## InAl₄P₅ (space group Imm2), +6.75% shear strain between [100] and [001]
LDA results
theoretical band gap: 1.1 eV

## TlSiS₃ (space group P3̄1m)
DD-RSH-CAM results
theoretical band gap: 1.3 eV

## Hf₄AuGa (space group I422)
HISS results
theoretical band gap: 0.0 eV

## chalcopyrite ZnSnP₂
HSE06 results
theoretical band gap: 1.8 eV
expt.: band gap = 1.45 eV (chalcopyrite)

## ScBr2I (space group C2/m), on the lattice of TlBr2I
HSE06 results
theoretical band gap: 0.6 eV

## AlSiP (space group R3m), +2.25% biaxial strain in the (11-20) plane, other dimensions held
LDA results
theoretical band gap: 0.9 eV

## LiCuIn₂Te₂Se₂ (space group Fmm2)
evGW@r²SCAN results
theoretical band gap: 0.9 eV

## LiBiS2 (space group R-3m), +1.5% biaxial strain in the (0001) plane, other dimensions held
evGW@r²SCAN results
theoretical band gap: 2.2 eV

## RbMgAuTe₂ (space group Cmme)
evGW0@r²SCAN results
theoretical band gap: 3.3 eV

## InGa4Al3As8 (space group R3m)
HSE06 results
theoretical band gap: 1.2 eV

## Cd₂HgS₂Te (space group Imm2), +3% biaxial strain in the (010) plane
HSE06 results
theoretical band gap: 0.9 eV

## SrPbF₆ (space group R3̄)
QSGW results
theoretical band gap: 8.1 eV

## Ba₂SiGeO₆ (space group P2₁)
DD-PBE0 results
theoretical band gap: 7.3 eV

## Be₅Cu (space group F4̄3m)
HSE06 results
theoretical band gap: 0.0 eV

## Sn2PtS6 (space group C2/m)
r²SCAN+rVV10 results
theoretical band gap: 1.5 eV

## BeHg3S4 (space group I-42m)
HSE06 results
theoretical band gap: 1.4 eV